Simulation summary

Compound & Symmetry & System & Functional & Remark & Result \\
\hline
m-HfO$_2$(001) on a-SiO$_2$ & - & Hf atom (bonded to 6 O at 1.93 to 2.23 Å and 1 H at 2.10 Å; bonded to the added H; 1.3 Å into the monoclinic HfO2 from the interface) at interstitial H (charge -1; 0.5 Å into the amorphous SiO2 from the interface) in a stack & r2SCAN ΔSCF on HSE06 geometries & atoms' shifts narrowly missed their lab check; one small model of the interface; the frozen core made Hf's shifts 21% too large in test molecules & core-level Hf 4f binding-energy shift (relative to the same atom without the defect) -0.99 eV \\
HfZrO4 & Pc & Ti on Hf's site next to interstitial H, polar orthorhombic phase, Hf and Zr in alternate (001) planes, charge +1, atom: Hf with 7 O at 2.02 to 2.29 Å, 2.7 Å from the defect & PBEsol ΔSCF on r2SCAN geometries & such values missed their lab check, which had only other elements; the frozen core may make Hf's shifts 10 to 20% too large & core-level Hf 4f binding-energy shift (relative to the perfect crystal) 0.20 eV \\
HfO$_2$ on SiO$_2$/Si(001) & - & Hf atom (bonded to 6 O at 1.97 to 2.20 Å; 4.9 Å into the amorphous HfO2 from the SiO2/HfO2 interface nearest the channel's upper face) in a stack & HSE06 ΔSCF & atoms' shifts narrowly missed their lab check; one small model of the interface; a final state kept from drawing electrons into an empty level; the frozen core made Hf's shifts 21% too large in test molecules & core-level Hf 4f binding-energy shift (relative to the mean line inside the amorphous HfO2) 0.06 eV \\